First-principles data

* the aqueous equilibrium [Ag(H2O)5]⁺ + C2H8N2 ⇌ [Ag(C2H8N2)(H2O)2]⁺ + 3 H2O, ligand, in any protonation state: ethylenediamine: ωB97M-V/C-PCM//B3LYP-D4 with no outer waters (remark: the same calculation in ωB97M-V/SMD missed its lab check; a structure keeps a stray imaginary mode) log10 of the binding constant at 25 °C 10.1
* amorphous InGaZnO4, O atom (bonded to 1 Ga and 3 Zn; 2.77 Å from the defect) at an O vacancy holding one H (charge +1; as H on metal; the missing O was bonded to 3 In and 1 Zn; nearest metals Zn at 1.9 Å, In at 2.0 Å, In at 2.4 Å, In at 2.4 Å and Ga at 3.5 Å): r²SCAN (remark: not checked against measurements; a learned potential made the glass; without the cell's charged background, about 0.2 eV higher per unit of positive charge; with the core hole its sign may differ) initial-state O 1s binding-energy shift (relative to its element's mean in the defect-free film) 1.10 eV, initial-state O 1s binding-energy shift (relative to the same atom without the defect) 0.10 eV
* gas-phase ion-pair formation e⁻ + Ir(hfac)(C2H4) → Ir(C2H4)⁺ + hfac⁻ + e⁻, hfac: hexafluoroacetylacetonato: PBE0-D3(BJ)//ωB97X-D3(BJ) (remark: not checked against measurements) thermochemical threshold energy at 0 K 7.47 eV
* bimolecular gas-phase exchange MoF6 + Al(CH3)2Cl → MoClF5 + Al(CH3)2F: ωB97M-V//ωB97X-D3(BJ) (remark: not checked against measurements) transition-state enthalpy at 298 K (relative to the separated reactants, singlet path, step 1 of 2) -8.5 kJ/mol
* Heusler ScNi2Sn (Fm-3m, #225), r2SCAN structure: r²SCAN product ρλ of resistivity and mean free path (constant mean free path) 13.0 ×10⁻¹⁶ Ω m²
* Cu_2/Si(100)-(2×1) with each dimer capped by one OH and one H, all OH groups lying along one side of the row, lowest form found, unreacted with the surface: r2SCAN+rVV10 (remark: this method missed its lab check; an atom lies within the surface; includes the cost of raising sunken adatoms to the surface) binding energy per atom against isolated adatoms (positive if bound) 0.25 eV, energy to detach one atom as an isolated adatom 0.49 eV
* gas-phase dissociative electron attachment e⁻ + RhCp(C4H6) → Rh(C4H6) + Cp⁻, ligand: butadiene: PBE0-D3(BJ)//ωB97X-D3(BJ) (remark: not checked against measurements) thermochemical threshold energy at 0 K 2.59 eV
* α-Ga2O3 (R-3c, #167), germanium replacing gallium, charge +1, no free-carrier scattering, 1e20 defects/cm³, 300 K, relaxation-time approximation: PBEsol (partly with r2SCAN force constants) + T-matrix and Boltzmann transport (remark: the same calculation in r2SCAN missed its lab check on dopants that give free carriers; the defect's scattering is probably a little low) phonon frequency (below which 50% of the heat is carried) 2.5 THz, phonon mean free path (below which 50% of the heat is carried) 65 nm